{"compound": "orthorhombic nickel monosilicide", "space_group": "Pmmn", "system": "(111) top surface, current in that plane and perpendicular to [1-10], single crystal with fully diffuse surfaces, with the a axis shorter than b", "method": "r2SCAN + a Boltzmann size-effect model", "remark": "not checked against measurements; its bulk resistivity comes from a calculation that missed its lab check", "thin-film resistivity at 295 K and 5 nm thickness [μΩ-cm]": 19.2, "thin-film resistivity at 295 K and 10 nm thickness [μΩ-cm]": 13.8, "thin-film resistivity at 295 K and 20 nm thickness [μΩ-cm]": 10.8}
{"compound": "hexagonal osmium", "space_group": "P63/mmc", "system": "(0001) top surface, current in that plane and perpendicular to [11-20], single crystal with fully diffuse surfaces", "method": "r2SCAN + a Boltzmann size-effect model", "thin-film resistivity at 295 K and 5 nm thickness [μΩ-cm]": 12.2, "thin-film resistivity at 295 K and 10 nm thickness [μΩ-cm]": 10.4, "thin-film resistivity at 295 K and 20 nm thickness [μΩ-cm]": 9.42}
{"compound": "NbPd2", "space_group": "Immm", "system": "averaged over orientations, single crystal with fully diffuse surfaces", "method": "r2SCAN + a Boltzmann size-effect model", "remark": "not checked against measurements; its bulk resistivity comes from a calculation that missed its lab check", "thin-film resistivity at 295 K and 5 nm thickness [μΩ-cm]": 24.0, "thin-film resistivity at 295 K and 10 nm thickness [μΩ-cm]": 18.9, "thin-film resistivity at 295 K and 20 nm thickness [μΩ-cm]": 16.2, "thin-film resistivity at 295 K and 50 nm thickness [μΩ-cm]": 14.6}
{"compound": "orthorhombic Ni3Sb", "system": "(101) top surface, current along [010], single crystal with fully diffuse surfaces, with the a axis shorter than b", "method": "r2SCAN + a Boltzmann size-effect model", "remark": "not checked against measurements; its bulk resistivity comes from a calculation that missed its lab check", "thin-film resistivity at 295 K and 5 nm thickness [μΩ-cm]": 29.4, "thin-film resistivity at 295 K and 10 nm thickness [μΩ-cm]": 22.2, "thin-film resistivity at 295 K and 20 nm thickness [μΩ-cm]": 18.5}
{"compound": "Mg2Ni3Si Laves phase", "system": "(10-11) top surface, current along [01-1-1], single crystal with fully diffuse surfaces", "method": "r2SCAN + a Boltzmann size-effect model", "remark": "not checked against measurements; its bulk resistivity comes from a calculation that missed its lab check", "thin-film resistivity at 295 K and 5 nm thickness [μΩ-cm]": 21.3, "thin-film resistivity at 295 K and 10 nm thickness [μΩ-cm]": 17.4, "thin-film resistivity at 295 K and 20 nm thickness [μΩ-cm]": 15.3}
{"compound": "B2 ScAl", "system": "(111) top surface, current in that plane and perpendicular to [10-1], single crystal with fully diffuse surfaces", "method": "r2SCAN + a Boltzmann size-effect model", "remark": "not checked against measurements; its bulk resistivity comes from a calculation that missed its lab check", "thin-film resistivity at 295 K and 5 nm thickness [μΩ-cm]": 31.1, "thin-film resistivity at 295 K and 10 nm thickness [μΩ-cm]": 23.2, "thin-film resistivity at 295 K and 20 nm thickness [μΩ-cm]": 18.8}
{"compound": "FeB-type HfSi", "space_group": "Pnma", "system": "(110) top surface, current along [001], single crystal with fully diffuse surfaces", "method": "r2SCAN + a Boltzmann size-effect model", "remark": "not checked against measurements; its bulk resistivity comes from a calculation that missed its lab check", "thin-film resistivity at 295 K and 5 nm thickness [μΩ-cm]": 47.0, "thin-film resistivity at 295 K and 10 nm thickness [μΩ-cm]": 33.4, "thin-film resistivity at 295 K and 20 nm thickness [μΩ-cm]": 25.9}
{"compound": "rhombohedral SrCu2Ga", "space_group": "R-3m", "system": "averaged over orientations, single crystal with fully diffuse surfaces", "method": "r2SCAN + a Boltzmann size-effect model", "remark": "not checked against measurements; its bulk resistivity comes from a calculation that missed its lab check", "thin-film resistivity at 295 K and 5 nm thickness [μΩ-cm]": 62.2, "thin-film resistivity at 295 K and 10 nm thickness [μΩ-cm]": 48.2, "thin-film resistivity at 295 K and 20 nm thickness [μΩ-cm]": 40.8, "thin-film resistivity at 295 K and 50 nm thickness [μΩ-cm]": 36.4}